Computed values

According to DFT (r2SCAN), a Si dangling orbital (•Si≡Ge2O) in the near-interface region of HfO₂/SiO₂ on (001)-oriented Si₀.₇₅Ge₀.₂₅ strained to the Si lattice (0.4 Å into the Si0.75Ge0.25 from interface 4, the lower (001) face of Si0.75Ge0.25 against SiO2, total charge 0, reaction: Si-H + H2S → Si-SH + H2) (remark: one path at one site in one model; not checked against measurements) has an initial state (IS) energy with the noninteracting neutral passivated defect and H₂S gas molecule as the reference of -0.48 eV and a transition-state energy relative to the isolated neutral passivated site and gas-phase H₂S of 1.04 eV. At the DFT (r2SCAN) level, diffusion of the Si self-interstitial along the coincidence interface of Pnma NiSi(010) with Ta-terminated WC-type TaN(0001) (matched at 5:19 surface cells, rotated by 7.4°, TaN strained by 3.5% and -3%) (remark: this method missed its lab check; an idealized interface; may depend on the cell's width; the defect's lowest form includes an antisite, and might come apart) shows a defect formation energy at the boundary minus that of the same defect in bulk NiSi of -2.64 eV.